Calculations on gaseous HfCl3(OMe) (name: trichloro(methoxo)hafnium) with G0W0@ωB97X-D3(BJ)//ωB97X-D3(BJ) (remark: not checked against measurements) yield an ionization energy of occupied level 7, counted from the highest, degenerate levels grouped of 13.6 eV, an ionization energy of occupied level 8, counted from the highest, degenerate levels grouped of 16.4 eV, an ionization energy of occupied level 9, counted from the highest, degenerate levels grouped of 16.6 eV, an ionization energy of occupied level 10, counted from the highest, degenerate levels grouped of 23.0 eV, an ionization energy of occupied level 11, counted from the highest, degenerate levels grouped of 24.6 eV and an ionization energy of occupied level 12, counted from the highest, degenerate levels grouped of 31.2 eV. Calculations on gaseous Ru(dmae)2 (name: bis(2-dimethylaminoethoxo)ruthenium) with G0W0@ωB97X-D3(BJ)//ωB97X-D3(BJ) (remark: not checked against measurements; a ground state's spin is unsure) yield an ionization energy of occupied level 7, counted from the highest, degenerate levels grouped of 8.4 eV, an ionization energy of occupied level 8, counted from the highest, degenerate levels grouped of 8.7 eV, an ionization energy of occupied level 9, counted from the highest, degenerate levels grouped of 8.9 eV, an ionization energy of occupied level 10, counted from the highest, degenerate levels grouped of 9.0 eV, an ionization energy of occupied level 11, counted from the highest, degenerate levels grouped of 9.7 eV and an ionization energy of occupied level 12, counted from the highest, degenerate levels grouped of 9.8 eV. Calculations on gaseous WF6(NMe3) (name: hexafluoro(trimethylamine)tungsten) with G0W0@ωB97X-D3(BJ)//ωB97X-D3(BJ) (remark: not checked against measurements) yield an ionization energy of occupied level 7, counted from the highest, degenerate levels grouped of 14.5 eV, an ionization energy of occupied level 8, counted from the highest, degenerate levels grouped of 14.9 eV, an ionization energy of occupied level 9, counted from the highest, degenerate levels grouped of 15.2 eV, an ionization energy of occupied level 10, counted from the highest, degenerate levels grouped of 15.4 eV, an ionization energy of occupied level 11, counted from the highest, degenerate levels grouped of 15.8 eV and an ionization energy of occupied level 12, counted from the highest, degenerate levels grouped of 16.7 eV. With G0W0@ωB97X-D3(BJ)//ωB97X-D3(BJ), we obtain for gaseous TaCl4(NEtMe) (name: tetrachloro(ethylmethylamido)tantalum) (remark: not checked against measurements) an ionization energy of occupied level 7, counted from the highest, degenerate levels grouped of 13.5 eV, an ionization energy of occupied level 8, counted from the highest, degenerate levels grouped of 13.7 eV, an ionization energy of occupied level 9, counted from the highest, degenerate levels grouped of 13.8 eV, an ionization energy of occupied level 10, counted from the highest, degenerate levels grouped of 14.2 eV, an ionization energy of occupied level 11, counted from the highest, degenerate levels grouped of 14.8 eV and an ionization energy of occupied level 12, counted from the highest, degenerate levels grouped of 15.2 eV. With G0W0@ωB97X-D3(BJ)//ωB97X-D3(BJ), we obtain for gaseous PtCl2 (name: platinum dichloride) (remark: not checked against measurements) an ionization energy of occupied level 7, counted from the highest, degenerate levels grouped of 12.9 eV, an ionization energy of occupied level 8, counted from the highest, degenerate levels grouped of 13.2 eV, an ionization energy of occupied level 9, counted from the highest, degenerate levels grouped of 13.2 eV, an ionization energy of occupied level 10, counted from the highest, degenerate levels grouped of 14.7 eV, an ionization energy of occupied level 11, counted from the highest, degenerate levels grouped of 15.8 eV and an ionization energy of occupied level 12, counted from the highest, degenerate levels grouped of 16.3 eV. With G0W0@ωB97X-D3(BJ)//ωB97X-D3(BJ), we obtain for gaseous SiH2(OMe)2 (name: dimethoxysilane) an ionization energy of occupied level 7, counted from the highest, degenerate levels grouped of 15.6 eV, an ionization energy of occupied level 8, counted from the highest, degenerate levels grouped of 16.1 eV, an ionization energy of occupied level 9, counted from the highest, degenerate levels grouped of 16.3 eV, an ionization energy of occupied level 10, counted from the highest, degenerate levels grouped of 16.6 eV and an ionization energy of occupied level 11, counted from the highest, degenerate levels grouped of 18.4 eV. With G0W0@ωB97X-D3(BJ)//ωB97X-D3(BJ), we obtain for gaseous V(SMe)4 (name: tetrakis(methanethiolato)vanadium) (remark: not checked against measurements) an ionization energy of occupied level 7, counted from the highest, degenerate levels grouped of 10.3 eV, an ionization energy of occupied level 8, counted from the highest, degenerate levels grouped of 10.5 eV, an ionization energy of occupied level 9, counted from the highest, degenerate levels grouped of 12.4 eV, an ionization energy of occupied level 10, counted from the highest, degenerate levels grouped of 12.8 eV, an ionization energy of occupied level 11, counted from the highest, degenerate levels grouped of 13.0 eV and an ionization energy of occupied level 12, counted from the highest, degenerate levels grouped of 14.7 eV. Calculations on gaseous Cu(CO)3 (name: tricarbonylcopper) with G0W0@ωB97X-D3(BJ)//ωB97X-D3(BJ) (remark: not checked against measurements) yield an ionization energy of occupied level 7, counted from the highest, degenerate levels grouped of 16.1 eV, an ionization energy of occupied level 8, counted from the highest, degenerate levels grouped of 16.2 eV, an ionization energy of occupied level 9, counted from the highest, degenerate levels grouped of 16.6 eV, an ionization energy of occupied level 10, counted from the highest, degenerate levels grouped of 19.1 eV, an ionization energy of occupied level 11, counted from the highest, degenerate levels grouped of 19.3 eV and an ionization energy of occupied level 12, counted from the highest, degenerate levels grouped of 35.0 eV. Calculations on gaseous FeF(CO)4 (name: tetracarbonylfluoroiron) with G0W0@ωB97X-D3(BJ)//ωB97X-D3(BJ) (remark: not checked against measurements) yield an ionization energy of occupied level 7, counted from the highest, degenerate levels grouped of 12.1 eV, an ionization energy of occupied level 8, counted from the highest, degenerate levels grouped of 12.1 eV, an ionization energy of occupied level 9, counted from the highest, degenerate levels grouped of 12.1 eV, an ionization energy of occupied level 10, counted from the highest, degenerate levels grouped of 12.7 eV, an ionization energy of occupied level 11, counted from the highest, degenerate levels grouped of 15.3 eV and an ionization energy of occupied level 12, counted from the highest, degenerate levels grouped of 15.4 eV. With G0W0@ωB97X-D3(BJ)//ωB97X-D3(BJ), we obtain for gaseous Ta(NtBu)(NEt2) (name: (tert-butylimido)(diethylamido)tantalum) (remark: not checked against measurements) an ionization energy of occupied level 7, counted from the highest, degenerate levels grouped of 12.8 eV, an ionization energy of occupied level 8, counted from the highest, degenerate levels grouped of 13.0 eV, an ionization energy of occupied level 9, counted from the highest, degenerate levels grouped of 13.6 eV, an ionization energy of occupied level 10, counted from the highest, degenerate levels grouped of 13.8 eV, an ionization energy of occupied level 11, counted from the highest, degenerate levels grouped of 14.6 eV and an ionization energy of occupied level 12, counted from the highest, degenerate levels grouped of 14.8 eV. With G0W0@ωB97X-D3(BJ)//ωB97X-D3(BJ), we obtain for gaseous ZrF3(OH) (name: trifluoro(hydroxo)zirconium) (remark: not checked against measurements) an ionization energy of occupied level 7, counted from the highest, degenerate levels grouped of 35.4 eV, an ionization energy of occupied level 8, counted from the highest, degenerate levels grouped of 39.8 eV and an ionization energy of occupied level 9, counted from the highest, degenerate levels grouped of 40.3 eV. With G0W0@ωB97X-D3(BJ)//ωB97X-D3(BJ), we obtain for gaseous Hf(OiPr) (name: isopropoxohafnium) (remark: not checked against measurements) an ionization energy of occupied level 7, counted from the highest, degenerate levels grouped of 14.1 eV, an ionization energy of occupied level 8, counted from the highest, degenerate levels grouped of 15.1 eV, an ionization energy of occupied level 9, counted from the highest, degenerate levels grouped of 15.7 eV, an ionization energy of occupied level 10, counted from the highest, degenerate levels grouped of 16.6 eV, an ionization energy of occupied level 11, counted from the highest, degenerate levels grouped of 19.6 eV and an ionization energy of occupied level 12, counted from the highest, degenerate levels grouped of 22.7 eV. With G0W0@ωB97X-D3(BJ)//ωB97X-D3(BJ), we obtain for gaseous Si2H5Cl (name: chlorodisilane) an ionization energy of occupied level 7, counted from the highest, degenerate levels grouped of 13.8 eV, an ionization energy of occupied level 8, counted from the highest, degenerate levels grouped of 17.3 eV and an ionization energy of occupied level 9, counted from the highest, degenerate levels grouped of 18.9 eV. Calculations on gaseous B(CH2SiMe3)Cl2 (name: dichloro(trimethylsilylmethyl)borane) with G0W0@ωB97X-D3(BJ)//ωB97X-D3(BJ) yield an ionization energy of occupied level 7, counted from the highest, degenerate levels grouped of 13.9 eV, an ionization energy of occupied level 8, counted from the highest, degenerate levels grouped of 14.4 eV, an ionization energy of occupied level 9, counted from the highest, degenerate levels grouped of 14.7 eV, an ionization energy of occupied level 10, counted from the highest, degenerate levels grouped of 15.5 eV, an ionization energy of occupied level 11, counted from the highest, degenerate levels grouped of 15.9 eV and an ionization energy of occupied level 12, counted from the highest, degenerate levels grouped of 16.8 eV. With G0W0@ωB97X-D3(BJ)//ωB97X-D3(BJ), we obtain for gaseous CH2FI (name: fluoroiodomethane) (remark: not checked against measurements) an ionization energy of occupied level 7, counted from the highest, degenerate levels grouped of 21.0 eV, an ionization energy of occupied level 8, counted from the highest, degenerate levels grouped of 24.1 eV and an ionization energy of occupied level 9, counted from the highest, degenerate levels grouped of 38.2 eV. Calculations on gaseous MoCl3(OtBu) (name: (tert-butoxo)trichloromolybdenum) with G0W0@ωB97X-D3(BJ)//ωB97X-D3(BJ) (remark: not checked against measurements) yield an ionization energy of occupied level 7, counted from the highest, degenerate levels grouped of 12.1 eV, an ionization energy of occupied level 8, counted from the highest, degenerate levels grouped of 12.4 eV, an ionization energy of occupied level 9, counted from the highest, degenerate levels grouped of 12.4 eV, an ionization energy of occupied level 10, counted from the highest, degenerate levels grouped of 12.5 eV, an ionization energy of occupied level 11, counted from the highest, degenerate levels grouped of 12.8 eV and an ionization energy of occupied level 12, counted from the highest, degenerate levels grouped of 13.1 eV.